At the r2SCAN level, Lu3BiO3 (C2/m) shows a 1D u_rms(Lu) at 0 K of 0.032 Å, a 1D u_rms(Bi) at 0 K of 0.033 Å and a 1D u_rms(O) at 0 K of 0.058 Å.